Simulation summary

| Compound | Space group | System | Functional | Result |
|---|---|---|---|---|
| rhombohedral ScInTe3 | R3m | start: r²SCAN, carriers: holes | G0W0@r2SCAN, with spin-orbit coupling where it matters, averaged at 300 K, over all directions | average effective mass of holes in one-shot GW 0.404 m₀ |
| hexagonal YRh2Si (10-12) | P6_3/mmc | - | r2SCAN | surface formation energy 1.8 J/m2 |
| orthorhombic SrLa4Ni6In11 | Cmmm | - | r2SCAN | calculated density 7.72 g/cm³; energy relative to the most stable decomposition products 10 meV atom⁻¹; crystal binding energy relative to isolated atoms 3.76 eV atom⁻¹; electronic density of states at the Fermi level N(E_F) 0.35 per eV per atom |
| trigonal ZrNb2C3 | P-3m1 | spin-orbit: if heavy | isotropic Eliashberg theory in r2SCAN | r2SCAN superconducting transition temperature from isotropic Eliashberg theory including any spin-orbit correction 8.4 K |
| monoclinic Ba2SrCoV2F14 | C2/c | - | Boltzmann equation in r2SCAN+U | off-diagonal share of the phonon thermal conductivity at 300 K in an r2SCAN+U BTE calculation 48.81 %; r2SCAN+U average phonon linewidth-to-frequency ratio at 300 K 5.4 % |
| Ge5Te6 | P-3m1 | - | r2SCAN+rVV10 | rigidity modulus 12 GPa; Young's modulus 33 GPa |
| tetragonal MnGa2Se4 (manganese gallium selenide) | I-4 | - | HSE06, on the structure from r2SCAN | ε_∞ 6.12 |
| orthorhombic In3AsS2 | Immm | - | r2SCAN | calculated density 5.96 g/cm³; energy relative to the most stable decomposition products 109 meV atom⁻¹; crystal binding energy relative to isolated atoms 3.14 eV atom⁻¹; electronic density of states at the Fermi level N(E_F) 0.25 per eV per atom |
| orthorhombic GeAs4O12 (100) | Pbcn | - | r2SCAN | ionization energy 9.0 eV |
| monoclinic AgSbTe | C2/m | - | r2SCAN | net spin moment 0.0 μ_B/atom |
| hexagonal Mg2Ga | P-62c | - | r2SCAN | net spin moment 0.0 μ_B/atom |
| trigonal Sc2MgZn3 | P-3m1 | - | r2SCAN | net spin moment 0.0 μ_B/atom |
| hexagonal Sc2TaB6 | P6/mmm | - | r2SCAN | enthalpy of formation -1.0 eV atom⁻¹ |
| tetragonal FeAl3 (iron trialuminide) | P4_2/mnm | - | r2SCAN | ε_elec from r2SCAN 21.18 |
| tetragonal CuZn2GaTe4 | I-42m | - | r2SCAN | atomic volume 28 Å^3/atom |
| trigonal TaVC | P3m1 | - | r2SCAN+rVV10 | net spin moment 0.0 μ_B/atom |